DFT results

- NiAuSn6Bi2 (space group C2): GGA-PBEsol formation energy from the elements -0.1 eV per atom
- Zn2SnGeO6 (space group R3), -1.6% biaxial strain in the (0001) plane: HSE06@PBE calculated smallest direct gap 3.368 eV